Computed values

InGa3BP5 [R3m]; MACE-MPA-0 (machine-learned potential); elastic constant C44: 32.54 GPa; νH: 0.296; empirically predicted hardness HV: 5.440 GPa; longitudinal acoustic velocity (polycrystalline average): 5.543 km/s; vt (polycrystal): 2.985 km/s; Debye characteristic temperature from elastic data: 364.8 K